HSE06 predicts that the (001) surface of Mg4ScSe5 (space group I4/mmm) (13.7 Å film) has a calculated VBM–CBM gap of 0.00 eV.

HSEsol+SOC gives CuCaAs (space group I4_1md) a calculated VBM–CBM gap of 0.00 eV.